orthorhombic Pb₂HgF₆ (space group Immm) | r²SCAN | nearest neighbours (Hg–F) 2.39 Å | nearest neighbours (Pb–F) 2.49 Å